SbInS3 (space group #161) | WC | heat of formation: -0.4 eV per atom
ZnTlAlSe3Te (space group #1) | PBEsol | heat of formation: -0.5 eV per atom
2H delafossite AuAlO2 | HSE06 | heat of formation: -1.9 eV per atom
Ca2VO4 (space group #139) | rMS-RPBEl | heat of formation: -2.7 eV per atom
BaK2HfSe3S (space group #1) | PBEsol | heat of formation: -1.5 eV per atom
Ti5GaAl4 (space group #123) | HSE06 (remark: doubtful: it includes the strain energy of another functional's geometry) | heat of formation: -0.5 eV per atom
Mg2Zn2SeS3 (space group C2) | LDA (remark: doubtful: it includes the strain energy of another functional's geometry) | heat of formation: -1.1 eV per atom
NbW3Mo6 (space group Amm2) | r²SCAN | heat of formation: 0.0 eV per atom